At the r2SCAN-D4//ωB97X-D3(BJ) level, the gas-phase dissociative ionization e⁻ + HfCp2(OMe)2 → HfCp2(OMe) + OCH3⁺ (rearranged) + 2 e⁻ (remark: not checked against measurements) shows a 0 K thermochemical threshold energy of 11.55 eV.